a-InGaZnO4 (cooling rate 270 K/ps), O atom (bonded to 1 In and 2 Ga; 2.26 Å from the defect) at an O vacancy (charge 0; the missing O was bonded to 1 In, 1 Ga and 2 Zn; nearest metals Ga at 1.5 Å, Zn at 1.8 Å, In at 2.3 Å, Zn at 2.6 Å and Ga at 3.4 Å) | r2SCAN (remark: not checked against measurements; a learned potential made the glass; the structure isn't a minimum in HSE06; includes a lasting rearrangement of the glass; with the core hole its sign may differ) | O 1s binding energy shift without final-state effects, relative to the O average in the defect-free film -0.10 eV | initial-state contribution to the O 1s binding energy shift, referenced to the same atom with no defect present 0.10 eV
amorphous indium-zinc oxide (1:1 In:Zn), O atom (bonded to 2 In and 2 Zn; 2.90 Å from the defect) (the higher in shift of 2 such) at an O vacancy holding two H (charge 0; as two H on metals; the missing O was bonded to 4 In; nearest metals In at 2.1 Å, In at 2.1 Å, In at 2.3 Å, In at 2.5 Å and In at 3.5 Å) | r2SCAN (remark: not checked against measurements; a learned potential made the glass; includes a lasting rearrangement of the glass; with the core hole its sign may differ) | O 1s binding energy shift without final-state effects, relative to the O average in the defect-free film 0.14 eV | initial-state contribution to the O 1s binding energy shift, referenced to the same atom with no defect present -0.10 eV
amorphous InGaZnO_x (In/Ga/Zn molar ratio 3/1/1), O atom (bonded to 3 In; 1.73 Å from the defect) at interstitial H (charge -1; as a hydroxyl; nearest metals In at 2.4 Å, In at 2.5 Å, In at 2.9 Å, Ga at 2.9 Å and Ga at 3.3 Å) | r2SCAN (remark: not checked against measurements; a learned potential made the glass; metals trap two of the electrons, and in HSE06 such forms are almost never as stable as charge +1; without the cell's charged background, about 0.2 eV higher per unit of positive charge; with the core hole its sign may differ) | O 1s binding energy shift without final-state effects, relative to the O average in the defect-free film -0.64 eV | initial-state contribution to the O 1s binding energy shift, referenced to the same atom with no defect present -0.11 eV
amorphous In-Ga-Zn oxide (In:Ga:Zn = 1:3:2), O atom (bonded to 1 In, 1 Ga and 1 Zn; 3.56 Å from the defect) at interstitial H (charge +1; as a hydroxyl; nearest metals Zn at 2.2 Å, Zn at 2.4 Å, Ga at 2.4 Å, Zn at 2.5 Å and Zn at 2.5 Å) | r2SCAN (remark: not checked against measurements; a learned potential made the glass; without the cell's charged background, about 0.2 eV higher per unit of positive charge; with the core hole its sign may differ) | O 1s binding energy shift without final-state effects, relative to the O average in the defect-free film -0.20 eV | initial-state contribution to the O 1s binding energy shift, referenced to the same atom with no defect present -0.02 eV
amorphous InGaZnO_x (In/Ga/Zn molar ratio 4/2/3), O atom (bonded to 2 In, 1 Ga and 1 Zn; 3.75 Å from the defect) at interstitial H (charge +1; as a hydroxyl; nearest metals Zn at 2.3 Å, Zn at 2.4 Å, Zn at 2.4 Å, In at 2.5 Å and Ga at 3.0 Å) | r2SCAN (remark: not checked against measurements; a learned potential made the glass; without the cell's charged background, about 0.2 eV higher per unit of positive charge; with the core hole its sign may differ) | O 1s binding energy shift without final-state effects, relative to the O average in the defect-free film -0.34 eV | initial-state contribution to the O 1s binding energy shift, referenced to the same atom with no defect present 0.08 eV
amorphous In-Ga-Zn oxide (In:Ga:Zn = 4:1:1), O atom (bonded to 4 In; 3.02 Å from the defect) at an O vacancy holding two H (charge +2; as one H on metal and a hydroxyl; the missing O was bonded to 4 In; nearest metals In at 2.1 Å, In at 2.2 Å, In at 2.3 Å, In at 2.7 Å and In at 3.6 Å) | r2SCAN (remark: not checked against measurements; a learned potential made the glass; includes a lasting rearrangement of the glass; without the cell's charged background, about 0.2 eV higher per unit of positive charge; with the core hole its sign may differ) | O 1s binding energy shift without final-state effects, relative to the O average in the defect-free film 0.21 eV | initial-state contribution to the O 1s binding energy shift, referenced to the same atom with no defect present -0.09 eV
amorphous In-Ga-Zn oxide (In:Ga:Zn = 2:1:2), O atom (bonded to 1 In, 1 Ga and 2 Zn; 3.05 Å from the defect) at interstitial H (charge +1; as a hydroxyl; nearest metals Zn at 2.5 Å, Zn at 2.5 Å, Zn at 2.5 Å, In at 2.6 Å and In at 2.7 Å) | r2SCAN (remark: not checked against measurements; a learned potential made the glass; the structure isn't a minimum in HSE06; without the cell's charged background, about 0.2 eV higher per unit of positive charge; with the core hole its sign may differ) | O 1s binding energy shift without final-state effects, relative to the O average in the defect-free film 0.50 eV | initial-state contribution to the O 1s binding energy shift, referenced to the same atom with no defect present 0.14 eV
amorphous InGaZnO_x (In/Ga/Zn molar ratio 2/1/1), O atom (bonded to 4 In; 2.78 Å from the defect) at an O vacancy holding two H (charge 0; as two H on metals; the missing O was bonded to 1 In, 1 Ga and 1 Zn; nearest metals Zn at 1.5 Å, Ga at 2.0 Å, In at 2.2 Å, Ga at 2.8 Å and Zn at 3.7 Å) | r2SCAN (remark: not checked against measurements; a learned potential made the glass; with the core hole its sign may differ) | O 1s binding energy shift without final-state effects, relative to the O average in the defect-free film -0.05 eV | initial-state contribution to the O 1s binding energy shift, referenced to the same atom with no defect present -0.06 eV
amorphous In-Zn oxide (In:Zn = 1:3), O atom (bonded to 1 In and 3 Zn; 3.96 Å from the defect) at interstitial H (charge -1; as H on metal; nearest metals Zn at 1.6 Å, Zn at 1.9 Å, In at 2.7 Å, Zn at 2.9 Å and Zn at 2.9 Å) | r2SCAN (remark: not checked against measurements; a learned potential made the glass; usually not the lowest form at this charge; includes a lasting rearrangement of the glass; without the cell's charged background, about 0.2 eV higher per unit of positive charge; with the core hole its sign may differ) | O 1s binding energy shift without final-state effects, relative to the O average in the defect-free film 0.54 eV | initial-state contribution to the O 1s binding energy shift, referenced to the same atom with no defect present -0.05 eV
amorphous In-Ga oxide (In:Ga = 1:2), O atom (bonded to 3 Ga; to 1 In and 2 Ga without the defect; 2.37 Å from the defect) at an O vacancy holding two H (charge 0; as two H on metals; the missing O was bonded to 4 Ga; nearest metals Ga at 1.6 Å, Ga at 2.1 Å, Ga at 2.3 Å, Ga at 2.3 Å and Ga at 3.2 Å) | r2SCAN (remark: not checked against measurements; a learned potential made the glass; with the core hole its sign may differ) | O 1s binding energy shift without final-state effects, relative to the O average in the defect-free film 0.06 eV | initial-state contribution to the O 1s binding energy shift, referenced to the same atom with no defect present 0.02 eV
amorphous InGaZnO_x (In/Ga/Zn molar ratio 1/2/1), O atom (bonded to 1 In, 2 Ga and 1 Zn; 2.98 Å from the defect) at interstitial H (charge -1; as a hydroxyl; nearest metals Zn at 2.3 Å, Zn at 2.4 Å, Ga at 2.5 Å, In at 2.7 Å and In at 3.0 Å) | r2SCAN (remark: not checked against measurements; a learned potential made the glass; metals trap two of the electrons, and in HSE06 such forms are almost never as stable as charge +1; without the cell's charged background, about 0.2 eV higher per unit of positive charge; with the core hole its sign may differ) | O 1s binding energy shift without final-state effects, relative to the O average in the defect-free film -0.20 eV | initial-state contribution to the O 1s binding energy shift, referenced to the same atom with no defect present -0.10 eV
amorphous In-Ga-Zn oxide (In:Ga:Zn = 1:1:2), O atom (bonded to 1 In, 1 Ga and 1 Zn; 2.49 Å from the defect) at an O vacancy holding one H (charge +1; as H on metal; the missing O was bonded to 1 In, 1 Ga and 1 Zn; nearest metals Ga at 1.6 Å, In at 2.1 Å, Zn at 2.4 Å, Zn at 3.2 Å and Zn at 3.3 Å) | r2SCAN (remark: not checked against measurements; a learned potential made the glass; without the cell's charged background, about 0.2 eV higher per unit of positive charge; with the core hole its sign may differ) | O 1s binding energy shift without final-state effects, relative to the O average in the defect-free film 0.18 eV | initial-state contribution to the O 1s binding energy shift, referenced to the same atom with no defect present 0.51 eV